DFT results

Ni3CuZn2 [P4/mmm]
functional: DFT-r2SCAN
copper electric field gradient (Vzz): 0.73 ×10²¹ V/m²
copper electric field gradient (EFG) asymmetry parameter: 0.00
absolute value of the nuclear quadrupole coupling constant of copper: 3.87 MHz
position of the highest-frequency peak in the copper NQR spectrum: 1.93 MHz
zinc electric field gradient (Vzz): -0.22 ×10²¹ V/m²
zinc electric field gradient (EFG) asymmetry parameter: 0.00